First-principles data

- amorphous In-Zn oxide (In:Zn = 1:3), O atom (bonded to 2 In and 2 Zn; 3.44 Å from the defect) at an O vacancy (charge +2; the missing O was bonded to 1 In and 3 Zn; nearest metals Zn at 2.0 Å, Zn at 2.3 Å, In at 2.6 Å, Zn at 2.7 Å and Zn at 3.3 Å): HSE06 on r2SCAN geometries (remark: such values missed their lab check; a learned potential made the glass) ¹⁷O quadrupole coupling C_Q (eQV_zz/h) -2.08 MHz
- scission of surface-bound CH<sub>3</sub>NH<sub>2</sub> into surface-bound CH<sub>3</sub> and NH<sub>2</sub> on the Al termination of θ-CuAl<sub>2</sub>(001): rev-vdW-DF2 (remark: this method missed its lab check) activation barrier relative to the adsorbed reactant 1.96 eV, TS energy vs. gas-phase reactant 0.84 eV
- amorphous SiO<sub>2</sub> surface with an OH density of 4.1 nm⁻², reaction O-H* + (O)2GaMe* → (O)3Ga* + CH4 (later ligand exchange; following O-H* + GaMe3 → O-GaMe2* + CH4 and then O-H* + O-GaMe2* → (O)2GaMe* + CH4; the grafted Ga is bonded to two O of the surface), in-plane supercell area 1.45 nm²: rev-vdW-DF2//r2SCAN+rVV10 (remark: not checked against measurements; may be largely strain; one patch of a glass that a learned potential made) overall reaction energy, products separated 1.37 eV, reaction energy with products still adsorbed 1.19 eV, ΔE<sub>des</sub> of the gaseous product 0.18 eV
- the gas-phase reaction PhEt → cyclo[C(CHCH3)CHCHCHCHCH] + H, PhEt: ethylbenzene: optB88-vdW//PBE0-D3(BJ) (remark: not checked against measurements) enthalpy change for the reaction at 298 K 351.4 kJ/mol